Relaxed structures from a DFT study of these cases:
- a Si vacancy with added 2 H near the interface of HfO2/SiO2 on Si(001)
- a Si vacancy near the interface of HfO2/SiO2 on Si(001)

They can include metastable forms and reference structures, such as a clean host or a free molecule. Learned potentials proposed many of the starting structures, and made any amorphous part.

A periodic cell (H6Hf33O130Si121, charge -1, net moment 2 μB), relaxed in r2SCAN:
290
Lattice="10.8885 0 0 0 10.8885 0 1.0762 -0.3654 37.9438" pbc="T T T"
O 2.848 2.733 0.099
O 8.313 8.111 0.154
Si 4.028 3.856 0.275
Si 9.457 9.267 0.253
Si 1.592 1.735 0.408
Si 2.002 7.051 0.371
Si 4.099 9.385 0.409
Si 7.198 6.973 0.487
Si 7.509 1.798 0.565
Si 9.176 3.575 0.598
Si 0.237 8.148 1.527
Si 2.822 0.053 1.599
Si 5.668 2.782 1.631
Si 8.482 0.018 1.701
Si 3.026 5.463 1.708
Si 5.631 8.195 1.731
Si 0.101 2.764 1.84
Si 8.302 5.386 1.783
Si 4.267 1.384 2.959
Si 9.779 6.797 2.984
Si 1.521 9.534 2.983
Si 7.032 9.573 3.036
Si 6.913 4.104 3.139
Si 1.557 4.159 3.059
Si 4.338 6.806 3.117
Si 9.781 1.293 3.181
Si 5.626 0.035 4.361
Si 2.924 2.74 4.357
Si 8.336 2.706 4.407
Si 0.208 5.493 4.422
Si 2.903 8.192 4.361
Si 8.401 8.166 4.353
Si 5.637 5.467 4.513
Si 0.252 10.835 4.476
Si 9.716 4.091 5.742
Si 4.275 9.551 5.732
Si 1.603 1.372 5.767
Si 6.98 1.366 5.766
Si 4.244 4.083 5.786
Si 7.052 6.832 5.782
Si 1.56 6.853 5.764
Si 9.73 9.499 5.784
Si 2.944 0.017 7.136
Si 8.357 -0.001 7.103
Si 5.632 2.73 7.115
Si 11.08 2.725 7.088
Si 8.389 5.45 7.14
Si 2.899 5.476 7.111
Si 5.654 8.199 7.09
Si 11.088 8.162 7.151
Si 1.522 4.118 8.444
Si 4.306 1.377 8.498
Si 9.715 1.366 8.466
Si 6.998 4.082 8.475
Si 4.283 6.839 8.45
Si 9.732 6.813 8.525
Si 1.561 9.536 8.49
Si 7.013 9.538 8.478
Si 5.682 0.015 9.846
Si 11.056 -0.013 9.834
Si 8.325 2.697 9.847
Si 2.907 2.781 9.768
Si 5.649 5.485 9.797
Si 2.942 8.186 9.847
Si 11.081 5.439 9.87
Si 8.357 8.184 9.872
Si 1.583 1.374 11.082
Si 4.241 4.174 11.122
Si 7.029 1.31 11.243
Si 9.677 4.069 11.186
Si 1.567 6.825 11.207
Si 6.983 6.81 11.217
Si 4.345 9.538 11.194
Si 9.696 9.543 11.274
H 5.08 3.245 11.928
Si 3.019 0.119 12.435
Si 11.072 2.657 12.427
Si 8.336 5.444 12.571
Si 2.962 5.514 12.578
Si 5.683 8.183 12.626
Si 11.103 8.174 12.595
Si 8.311 -0.02 12.709
H 6.225 3.127 13.573
Si 1.575 4.014 13.702
Si 1.692 9.607 13.736
Si 4.388 1.3 13.933
Si 9.8 1.328 13.929
Si 9.737 6.783 13.942
Si 4.262 6.894 14.03
Si 7.12 4.175 14.161
Si 6.998 9.486 14.163
Si 2.688 2.471 15.046
Si 11.009 5.177 15.078
Si 0.584 0.185 15.159
Si 8.827 2.986 15.249
Si 3.28 8.736 15.219
Si 5.869 5.797 15.343
Si 5.067 10.369 15.261
Si 8.251 7.861 15.46
O 1.569 1.407 15.621
O 9.981 4.055 15.765
O 7.026 6.847 15.827
H 0.914 5.852 16.134
O 3.083 3.318 16.395
O 8.264 2.177 16.564
O 11.22 10.25 16.57
H 5.361 -0.141 16.677
O 5.103 5.441 16.744
O 2.485 8.617 16.694
O 8.938 8.115 16.951
Si 1.298 9.355 17.534
Si 2.614 3.372 17.936
O 6.511 3.577 17.868
Si 7.887 2.736 18.028
O 10.054 5.925 17.992
O 1.097 3.982 18.094
Si 5.326 4.651 18.119
Si 9.801 7.516 18.189
O 11.234 8.261 18.257
O 2.695 1.89 18.56
O 9.24 3.493 18.558
O 3.851 4.187 18.641
Si 10.53 4.509 18.643
O 1.985 10.25 18.704
O 7.44 1.545 19.006
O 5.953 5.566 19.307
Si 2.084 0.758 19.514
O 9.01 7.74 19.629
O 0.584 1.283 19.889
O 6.676 10.089 19.992
O 10.753 4.776 20.222
Si 7.542 0.564 20.265
O 9.139 0.27 20.439
Si 6.389 5.189 20.816
O 2.944 0.594 20.875
Si 10.405 1.044 21.049
O 7.836 4.543 21.106
Si 9.203 7.996 21.219
Hf 6.005 8.808 21.307
O 5.29 4.156 21.454
O 6.379 6.665 21.518
O 10.366 8.964 21.594
O 7.095 1.214 21.668
O 3.26 5.766 21.668
Hf 9.736 4.479 21.813
O 10.044 2.428 21.898
O 4.153 8.241 21.892
O 9.333 6.59 22.086
O 7.859 8.572 22.05
O 2.849 3.153 22.176
Si 3.891 4.372 22.198
O 1.554 7.704 22.153
O 11.055 0.291 22.335
Si 3.018 7.193 22.373
O 5.403 10.28 22.58
Hf 3.149 1.042 22.783
Hf 0.696 9.243 23.124
O 11.296 4.822 23.151
Hf 7.587 6.638 23.328
O 2.589 9.964 23.29
Hf 6.582 0.854 23.544
O 4.905 1.962 23.586
O 1.595 1.82 23.739
O 6.472 5.013 23.825
O 3.841 4.607 23.857
Hf 10.438 1.549 23.952
O 8.414 1.99 24.014
O 8.863 4.873 23.957
O 3.348 7.214 24.049
O 5.884 7.619 24.046
Hf 4.443 9.198 24.125
Hf 1.848 3.834 24.177
Hf 10.43 6.041 24.733
O 11.464 7.837 24.661
O 10.633 10.611 24.732
O 8.728 7.46 24.788
O 6.221 10.151 24.898
Hf 7.509 3.615 25.013
Hf 5.043 5.931 24.988
O 3.719 0.342 25.061
O 11.001 3.077 25.26
O 1.379 5.488 25.47
O 6.583 1.677 25.551
Hf 4.543 2.204 25.721
O 2.719 3.016 25.903
O 5.59 4.017 25.935
Hf 2.157 7.323 26.011
O 3.716 8.778 26.03
O 6.699 6.279 26.328
O 3.76 6.029 26.509
O 8.602 9.776 26.525
O 9.789 6.002 26.608
Hf 6.818 -0.237 26.762
O 1.455 0.78 26.847
Hf 8.297 7.592 26.783
Hf 10.522 10.427 26.788
O 7.997 3.764 26.907
O 1.28 9.126 26.868
Hf 3.021 10.479 26.904
O 9.923 1.458 27.036
Hf 0.938 2.719 27.159
O 4.692 0.895 27.353
O 6.491 8.824 27.559
Hf 6.509 4.92 27.893
O 9.972 7.951 28.02
O 1.947 6.912 28.07
O 7.266 1.139 28.195
O 10.389 3.92 28.201
O 2.238 3.797 28.318
Hf 8.876 2.502 28.38
O 4.902 3.676 28.456
Hf 3.378 5.476 28.495
O 8.022 6.178 28.549
Hf 9.954 5.86 28.752
O 5.223 6.395 28.848
O 2.771 9.729 28.867
O 10.618 10.34 28.871
Hf 0.832 8.517 28.977
Hf 5.595 1.885 29.207
O 0.921 1.872 29.342
O 7.297 3.476 29.403
Hf 5.758 8.335 29.389
O 5.408 10.497 29.663
O 3.722 1.515 29.89
O 11.07 6.94 30.108
Hf 2.35 2.977 30.2
O 9.278 1.888 30.272
O 2.9 5.117 30.378
O 7.373 8.208 30.365
Hf 3.603 10.372 30.523
Hf 10.895 0.495 30.584
O 9.534 4.673 30.734
O 4.397 8.479 30.885
O 0.913 9.366 30.884
O 5.843 2.511 31.234
Hf 7.924 3.252 31.398
O 1.937 0.863 31.598
O 1.046 3.691 31.65
Si 7.705 8.404 31.935
Si 10.569 4.509 31.956
O 3.494 3.384 32.066
O 7.062 4.935 32.066
Hf 11.159 7.873 32.143
O 9.166 7.841 32.187
O 9.873 0.097 32.271
O 2.388 7.216 32.252
O 7.458 9.952 32.306
Si 4.823 2.602 32.511
Hf 2.507 5.188 32.463
O 7.798 1.706 32.613
O 11.23 5.819 32.618
O 3.196 9.84 32.693
O 6.494 7.593 32.751
Si 8.4 0.249 32.92
O 4.251 1.114 32.865
O 4.715 5.948 32.936
Si 2.735 0.479 32.99
Hf 4.046 7.956 32.961
O 9.744 3.598 33.054
Si 6.365 5.939 33.09
O 5.433 3.316 33.841
O 11.178 8.729 33.923
O 1.909 0.781 34.305
O 2.432 5.205 34.418
O 8.249 0.07 34.539
O 7.174 5.835 34.499
Si 9.967 3.442 34.724
O 3.401 7.621 34.808
O 11.495 2.886 35.047
O 8.768 2.513 35.235
O 9.241 7.469 35.22
O 3.472 2.54 35.301
O 9.624 4.919 35.266
Si 1.942 1.958 35.438
Si 5.1 2.799 35.374
Si 2.427 6.457 35.444
Si 10.736 8.144 35.358
O 6.183 1.568 35.508
Si 8.47 6.063 35.472
Si 7.797 1.243 35.56
O 11.804 6.98 35.703
O 5.427 3.811 36.605
O 10.796 9.226 36.592
O 1.851 1.268 36.895
O 2.85 5.894 36.902
O 7.848 5.996 36.965
O 8.15 0.784 37.052
H 5.823 9.591 37.139
H 10.727 3.627 37.205
O 4.096 7.884 37.86

A periodic cell (H6Hf33O130Si121, charge -3), relaxed in r2SCAN:
290
Lattice="10.8885 0 0 0 10.8885 0 1.0762 -0.3654 37.9438" pbc="T T T"
O 2.859 2.732 0.096
O 8.325 8.109 0.153
Si 4.039 3.855 0.274
Si 9.468 9.266 0.254
Si 1.604 1.733 0.411
Si 2.013 7.05 0.37
Si 4.111 9.384 0.415
Si 7.208 6.973 0.49
Si 7.521 1.797 0.562
Si 9.19 3.574 0.596
Si 0.249 8.147 1.53
Si 2.834 0.051 1.604
Si 5.681 2.778 1.629
Si 8.493 0.017 1.704
Si 3.036 5.462 1.708
Si 5.643 8.195 1.738
Si 0.112 2.762 1.844
Si 8.314 5.383 1.784
Si 4.285 1.382 2.96
Si 9.791 6.793 2.989
Si 1.534 9.531 2.991
Si 7.045 9.572 3.045
Si 6.928 4.097 3.142
Si 1.571 4.155 3.065
Si 4.35 6.802 3.122
Si 9.793 1.291 3.187
Si 5.64 0.034 4.375
Si 2.944 2.737 4.363
Si 8.348 2.701 4.425
Si 0.22 5.489 4.433
Si 2.918 8.19 4.376
Si 8.413 8.162 4.367
Si 5.652 5.461 4.522
Si 0.266 10.835 4.489
Si 1.627 1.373 5.775
Si 6.99 1.363 5.788
Si 4.257 4.082 5.801
Si 9.731 4.087 5.761
Si 1.571 6.849 5.778
Si 7.061 6.826 5.797
Si 4.29 9.549 5.75
Si 9.739 9.5 5.798
Si 8.372 -0.005 7.129
Si 0.213 2.716 7.102
Si 5.639 2.73 7.144
Si 2.911 5.476 7.134
Si 5.672 8.2 7.114
Si 2.965 0.023 7.161
Si 8.391 5.437 7.165
Si 0.21 8.161 7.168
Si 4.337 1.365 8.541
Si 9.732 1.376 8.48
Si 1.537 4.111 8.468
Si 7.02 4.055 8.515
Si 4.298 6.836 8.476
Si 9.74 6.805 8.54
Si 1.576 9.534 8.507
Si 7.011 9.549 8.511
Si 11.063 -0.017 9.847
Si 2.924 2.776 9.801
Si 5.654 5.467 9.825
Si 5.762 0.067 9.913
Si 8.298 2.613 9.886
Si 11.08 5.431 9.892
Si 2.961 8.198 9.874
Si 8.367 8.184 9.885
Si 1.586 1.368 11.104
Si 9.654 4.043 11.175
Si 4.215 4.205 11.169
Si 6.98 6.815 11.228
Si 1.548 6.851 11.22
Si 4.363 9.58 11.204
Si 9.685 9.558 11.296
Si 6.872 1.498 11.411
H 4.991 3.311 12.057
Si 11.063 2.658 12.435
Si 3.04 0.149 12.477
Si 8.268 0.021 12.644
Si 8.322 5.427 12.569
Si 2.925 5.544 12.589
Si 5.68 8.199 12.633
Si 11.088 8.194 12.608
H 6.12 3.138 13.67
Si 1.58 3.999 13.713
Si 1.688 9.624 13.739
Si 9.774 1.311 13.916
Si 4.454 1.396 13.886
Si 9.72 6.776 13.934
Si 4.25 6.907 14.034
Si 7.093 4.183 14.158
Si 6.999 9.524 14.15
Si 2.699 2.419 15.039
Si 10.996 5.165 15.066
Si 0.566 0.193 15.164
Si 8.807 2.984 15.226
Si 3.285 8.759 15.214
Si 5.045 10.418 15.221
Si 5.872 5.819 15.341
Si 8.238 7.883 15.445
O 1.522 1.428 15.651
O 9.964 4.048 15.76
O 6.997 6.897 15.843
H 0.889 5.845 16.129
O 3.086 3.296 16.388
H 5.349 -0.132 16.649
O 8.249 2.176 16.552
O 11.208 10.248 16.579
O 5.102 5.451 16.745
O 2.491 8.631 16.7
O 8.947 8.113 16.941
Si 1.296 9.357 17.531
Si 2.614 3.358 17.92
O 6.504 3.577 17.876
Si 7.879 2.73 18.014
O 10.055 5.916 17.99
O 1.093 3.965 18.092
Si 5.316 4.651 18.11
Si 9.805 7.51 18.174
O 11.238 8.253 18.258
O 2.705 1.886 18.57
O 9.233 3.483 18.552
O 3.841 4.186 18.633
Si 10.526 4.496 18.63
O 1.975 10.247 18.716
O 7.433 1.54 18.998
O 5.938 5.561 19.309
Si 2.093 0.755 19.522
O 9.01 7.725 19.619
O 0.597 1.291 19.902
O 6.686 10.072 19.972
Si 7.553 0.545 20.244
O 10.743 4.76 20.214
O 9.154 0.257 20.397
Si 6.38 5.175 20.812
O 2.95 0.591 20.885
Si 10.401 1.036 21.04
O 7.827 4.53 21.101
Si 9.201 7.978 21.208
Hf 6.002 8.793 21.287
O 5.284 4.141 21.454
O 6.37 6.647 21.52
O 10.364 8.945 21.585
O 7.129 1.183 21.658
O 3.258 5.749 21.683
Hf 9.729 4.466 21.804
O 10.031 2.416 21.89
O 4.146 8.227 21.875
O 7.856 8.553 22.035
O 9.329 6.575 22.08
O 2.84 3.145 22.179
Si 3.89 4.355 22.208
O 1.549 7.69 22.152
O 11.027 0.275 22.333
Si 3.015 7.184 22.371
O 5.433 10.246 22.562
Hf 3.156 1.04 22.802
O 11.283 4.808 23.145
Hf 0.691 9.235 23.116
Hf 7.577 6.628 23.323
O 2.582 9.954 23.276
Hf 6.606 0.834 23.536
O 4.944 1.954 23.542
O 1.571 1.809 23.735
O 6.456 5.006 23.828
Hf 10.425 1.54 23.946
O 3.845 4.58 23.871
O 8.408 1.996 24.008
O 8.848 4.87 23.957
O 3.343 7.203 24.045
O 5.878 7.61 24.04
Hf 4.437 9.2 24.117
Hf 1.839 3.816 24.176
Hf 10.422 6.036 24.721
O 11.453 7.835 24.654
O 10.632 10.605 24.733
O 8.72 7.462 24.776
O 6.205 10.138 24.899
O 3.714 0.343 25.031
Hf 7.486 3.606 25.009
Hf 5.033 5.934 24.991
O 10.983 3.075 25.257
O 6.57 1.678 25.541
O 1.37 5.488 25.458
Hf 4.509 2.215 25.661
O 2.683 3.03 25.926
O 5.579 4.031 25.96
Hf 2.141 7.325 26.01
O 3.704 8.765 26.022
O 6.688 6.292 26.322
O 3.745 6.033 26.514
O 8.581 9.792 26.521
O 9.79 6.011 26.601
Hf 6.75 -0.233 26.763
Hf 8.286 7.618 26.769
Hf 10.499 10.424 26.782
O 1.446 0.783 26.861
O 7.99 3.772 26.9
O 1.267 9.129 26.864
Hf 3.03 10.487 26.88
O 9.919 1.462 27.036
Hf 0.928 2.72 27.151
O 4.713 0.925 27.34
O 6.523 8.793 27.564
Hf 6.497 4.933 27.882
O 9.966 7.969 28.006
O 1.922 6.91 28.069
O 7.268 1.144 28.194
O 10.377 3.926 28.201
O 2.214 3.812 28.33
Hf 8.86 2.505 28.362
O 4.869 3.748 28.511
Hf 3.379 5.48 28.496
O 8.018 6.182 28.544
Hf 9.949 5.87 28.725
O 5.214 6.421 28.846
O 2.751 9.73 28.863
O 10.606 10.347 28.875
Hf 0.825 8.527 28.966
Hf 5.575 1.903 29.148
O 0.913 1.881 29.357
O 7.281 3.484 29.388
Hf 5.763 8.344 29.376
O 5.398 10.493 29.633
O 3.714 1.518 29.877
O 11.045 6.955 30.108
Hf 2.349 2.985 30.193
O 9.263 1.894 30.267
O 2.881 5.139 30.386
O 7.372 8.213 30.373
Hf 3.597 10.375 30.502
Hf 10.886 0.504 30.575
O 9.523 4.668 30.742
O 4.399 8.489 30.889
O 0.908 9.373 30.884
O 5.837 2.518 31.22
Hf 7.907 3.253 31.372
O 1.937 0.866 31.597
O 1.044 3.693 31.654
Si 7.7 8.417 31.938
Si 10.563 4.506 31.956
O 3.494 3.393 32.063
O 7.064 4.943 32.066
Hf 11.153 7.877 32.128
O 9.16 7.858 32.204
O 9.868 0.109 32.273
O 2.381 7.223 32.254
O 7.449 9.966 32.308
Si 4.826 2.61 32.498
Hf 2.497 5.192 32.453
O 7.793 1.721 32.617
O 11.223 5.821 32.614
O 3.201 9.847 32.694
O 6.494 7.603 32.761
Si 8.395 0.263 32.915
O 4.252 1.125 32.868
O 4.719 5.955 32.937
Hf 4.044 7.962 32.946
Si 2.739 0.485 32.982
O 9.754 3.598 33.068
Si 6.368 5.947 33.088
O 5.434 3.32 33.835
O 11.182 8.728 33.92
O 1.917 0.786 34.303
O 2.435 5.211 34.415
O 8.249 0.078 34.536
O 7.18 5.839 34.499
Si 9.975 3.445 34.728
O 3.405 7.63 34.805
O 11.502 2.887 35.058
O 8.777 2.517 35.247
O 9.247 7.471 35.223
O 3.478 2.546 35.304
O 9.629 4.921 35.277
Si 1.95 1.958 35.438
Si 5.105 2.806 35.368
Si 2.436 6.464 35.438
Si 10.743 8.146 35.354
O 6.189 1.575 35.509
Si 8.475 6.066 35.473
Si 7.803 1.248 35.561
O 11.811 6.983 35.706
O 5.433 3.816 36.601
O 10.802 9.227 36.59
O 1.864 1.265 36.895
O 2.861 5.899 36.897
O 8.156 0.781 37.05
O 7.851 6.002 36.966
H 5.835 9.588 37.142
H 10.749 3.627 37.206
O 4.111 7.882 37.86

A periodic cell (H6Hf33O130Si121, charge +1, net moment 1 μB), relaxed in r2SCAN:
290
Lattice="10.8885 0 0 0 10.8885 0 1.0762 -0.3654 37.9438" pbc="T T T"
O 2.856 2.742 0.143
O 8.317 8.127 0.196
Si 9.465 9.278 0.231
Si 4.037 3.865 0.255
Si 2.009 7.053 0.342
Si 1.592 1.743 0.392
Si 4.109 9.397 0.386
Si 7.518 1.808 0.533
Si 7.203 6.978 0.468
Si 9.19 3.59 0.575
Si 0.247 8.155 1.51
Si 2.831 0.061 1.586
Si 5.681 2.79 1.62
Si 8.491 0.032 1.685
Si 3.035 5.473 1.693
Si 5.636 8.205 1.717
Si 0.104 2.775 1.833
Si 8.313 5.393 1.772
Si 4.277 1.389 2.942
Si 1.567 4.17 3.041
Si 9.792 6.806 2.966
Si 1.531 9.537 2.967
Si 7.039 9.585 3.015
Si 6.929 4.111 3.128
Si 4.345 6.814 3.101
Si 9.785 1.305 3.168
Si 2.934 2.747 4.346
Si 8.41 8.18 4.34
Si 5.634 0.04 4.353
Si 8.349 2.716 4.414
Si 0.22 5.502 4.413
Si 2.911 8.196 4.359
Si 5.647 5.475 4.505
Si 0.258 10.842 4.465
Si 9.734 4.106 5.74
Si 4.282 9.555 5.725
Si 1.609 1.377 5.755
Si 6.985 1.371 5.756
Si 4.254 4.089 5.773
Si 7.066 6.844 5.768
Si 1.569 6.855 5.763
Si 9.74 9.506 5.775
Si 2.945 0.018 7.131
Si 8.363 0.009 7.099
Si 0.21 2.735 7.093
Si 5.639 2.738 7.113
Si 2.914 5.473 7.116
Si 8.403 5.467 7.136
Si 5.662 8.202 7.092
Si 0.207 8.168 7.153
Si 4.312 1.38 8.483
Si 9.729 1.367 8.455
Si 1.546 4.122 8.458
Si 7.007 4.096 8.458
Si 4.293 6.832 8.454
Si 9.745 6.817 8.529
Si 1.569 9.537 8.491
Si 7.033 9.538 8.47
Si 5.659 0.002 9.839
Si 11.059 -0.007 9.833
Si 8.361 2.747 9.835
Si 2.93 2.755 9.8
Si 5.689 5.487 9.825
Si 2.954 8.179 9.849
Si 11.099 5.441 9.878
Si 8.362 8.19 9.876
Si 7.126 1.245 11.137
Si 1.567 1.374 11.097
Si 4.203 4.237 11.084
Si 9.696 4.096 11.213
Si 1.581 6.824 11.208
Si 7.002 6.833 11.241
Si 4.351 9.519 11.206
Si 9.694 9.558 11.265
Si 2.956 0.049 12.42
Si 11.065 2.657 12.447
Si 2.975 5.504 12.625
Si 8.382 5.504 12.592
Si 5.679 8.182 12.65
Si 11.102 8.179 12.605
Si 8.302 -0.009 12.753
H 5.331 1.86 13.291
H 6.268 3.362 13.282
Si 1.546 4.032 13.721
Si 1.666 9.583 13.771
Si 4.24 1.169 14.026
Si 9.795 1.336 13.953
Si 9.754 6.827 13.976
Si 7.126 4.234 14.121
Si 4.259 6.9 14.058
Si 6.984 9.482 14.19
Si 2.638 2.516 15.094
Si 10.991 5.196 15.111
Si 0.562 0.171 15.19
Si 8.784 2.986 15.248
Si 3.247 8.706 15.263
Si 5.059 10.3 15.344
Si 5.865 5.805 15.368
Si 8.256 7.876 15.502
O 1.567 1.39 15.606
O 9.928 4.076 15.723
O 7.031 6.851 15.823
H 0.911 5.836 16.171
O 3.046 3.347 16.421
O 8.213 2.191 16.549
O 11.208 10.236 16.583
O 5.093 5.441 16.748
O 2.446 8.582 16.711
H 5.338 10.719 16.746
O 8.934 8.133 16.972
Si 1.28 9.35 17.577
O 6.482 3.578 17.851
Si 7.857 2.738 18.04
Si 2.586 3.393 17.981
O 10.035 5.931 17.977
O 1.066 3.995 18.093
Si 5.315 4.661 18.145
Si 9.781 7.514 18.231
O 11.213 8.263 18.287
O 9.22 3.499 18.522
O 2.678 1.901 18.564
O 3.83 4.214 18.65
Si 10.5 4.521 18.668
O 1.999 10.266 18.69
O 7.413 1.538 18.994
O 5.958 5.578 19.305
Si 2.08 0.766 19.538
O 8.978 7.736 19.642
O 0.573 1.273 19.886
O 6.662 10.086 19.985
O 10.723 4.791 20.23
Si 7.526 0.558 20.267
O 9.128 0.281 20.412
Si 6.392 5.201 20.827
O 2.946 0.593 20.879
Si 10.387 1.045 21.051
O 7.834 4.538 21.083
Si 9.19 8.005 21.238
Hf 5.995 8.82 21.329
O 5.285 4.168 21.443
O 6.39 6.679 21.515
O 10.372 8.964 21.564
O 7.087 1.214 21.664
O 3.252 5.767 21.662
Hf 9.717 4.479 21.844
O 10.034 2.435 21.885
O 4.143 8.241 21.867
O 9.318 6.597 22.09
O 1.547 7.706 22.145
O 7.858 8.595 22.067
O 2.854 3.15 22.168
Si 3.887 4.376 22.198
O 11.027 0.289 22.335
Si 3.011 7.196 22.366
O 5.379 10.298 22.584
Hf 3.155 1.045 22.801
O 11.293 4.827 23.148
Hf 0.689 9.242 23.119
Hf 7.581 6.658 23.347
O 2.577 9.965 23.285
Hf 6.578 0.86 23.552
O 4.906 1.976 23.592
O 1.586 1.821 23.73
O 6.469 5.026 23.817
O 3.836 4.614 23.853
O 8.86 4.877 23.95
Hf 10.432 1.548 23.959
O 8.408 1.999 24.005
O 3.344 7.222 24.041
O 5.875 7.635 24.037
Hf 4.43 9.209 24.133
Hf 1.844 3.837 24.176
Hf 10.429 6.043 24.739
O 11.461 7.837 24.655
O 10.631 10.611 24.731
O 8.733 7.468 24.794
O 6.215 10.157 24.898
Hf 7.501 3.62 25.012
Hf 5.036 5.938 24.983
O 3.712 0.348 25.051
O 10.997 3.083 25.256
O 1.378 5.49 25.469
O 6.582 1.682 25.553
Hf 4.541 2.213 25.728
O 2.714 3.018 25.898
O 5.585 4.024 25.926
Hf 2.152 7.327 26.008
O 3.711 8.783 26.032
O 6.698 6.281 26.319
O 3.757 6.035 26.506
O 8.598 9.779 26.524
O 9.787 6.002 26.611
Hf 6.813 -0.239 26.764
O 1.449 0.785 26.846
Hf 8.293 7.597 26.788
Hf 10.516 10.43 26.786
O 7.992 3.766 26.905
O 1.274 9.128 26.864
Hf 3.013 10.485 26.903
O 9.918 1.463 27.029
Hf 0.932 2.724 27.155
O 4.686 0.895 27.351
O 6.493 8.818 27.557
Hf 6.504 4.924 27.889
O 9.967 7.951 28.021
O 1.938 6.91 28.068
O 7.261 1.138 28.195
O 10.384 3.92 28.203
O 2.235 3.797 28.317
Hf 8.87 2.502 28.374
O 4.899 3.669 28.443
Hf 3.371 5.478 28.488
O 8.017 6.179 28.547
Hf 9.949 5.861 28.749
O 5.217 6.392 28.845
O 2.764 9.727 28.86
O 10.613 10.341 28.87
Hf 0.829 8.52 28.971
Hf 5.591 1.885 29.199
O 0.918 1.873 29.345
O 7.291 3.477 29.4
Hf 5.76 8.331 29.386
O 5.4 10.486 29.653
O 3.722 1.512 29.896
O 11.063 6.944 30.113
Hf 2.349 2.974 30.196
O 9.27 1.888 30.272
O 2.9 5.119 30.377
O 7.375 8.208 30.366
Hf 3.597 10.367 30.513
Hf 10.892 0.497 30.579
O 9.528 4.672 30.738
O 4.396 8.474 30.886
O 0.919 9.37 30.88
O 5.846 2.504 31.234
Hf 7.92 3.25 31.387
O 1.936 0.866 31.602
O 1.048 3.696 31.649
Si 7.703 8.412 31.934
Si 10.57 4.512 31.953
O 3.495 3.387 32.066
O 7.065 4.933 32.071
Hf 11.156 7.873 32.123
O 9.164 7.852 32.203
O 9.874 0.096 32.272
O 2.386 7.219 32.254
O 7.451 9.96 32.305
Hf 2.506 5.191 32.448
Si 4.823 2.602 32.503
O 7.803 1.717 32.632
O 11.227 5.822 32.62
O 3.203 9.843 32.696
O 6.493 7.596 32.753
Si 8.4 0.252 32.911
O 4.251 1.124 32.89
O 4.715 5.949 32.94
Hf 4.049 7.96 32.946
Si 2.738 0.48 32.986
O 9.754 3.599 33.06
Si 6.365 5.944 33.083
O 5.434 3.32 33.838
O 11.196 8.722 33.921
O 1.916 0.782 34.31
O 2.423 5.201 34.416
O 8.255 0.069 34.538
O 7.176 5.84 34.5
Si 9.973 3.445 34.715
O 3.407 7.624 34.813
O 11.497 2.89 35.069
O 9.251 7.472 35.241
O 3.478 2.545 35.333
O 8.781 2.518 35.258
O 9.63 4.917 35.28
Si 10.75 8.141 35.345
Si 1.945 1.964 35.427
Si 5.104 2.801 35.358
Si 2.432 6.459 35.424
Si 7.803 1.248 35.541
O 6.19 1.577 35.523
Si 8.477 6.064 35.455
O 11.817 6.99 35.74
O 5.431 3.814 36.604
O 10.796 9.233 36.587
O 1.851 1.278 36.9
O 2.866 5.888 36.893
O 8.149 0.782 37.046
O 7.857 6 36.962
H 5.837 9.605 37.124
H 10.767 3.662 37.202
O 4.102 7.895 37.867
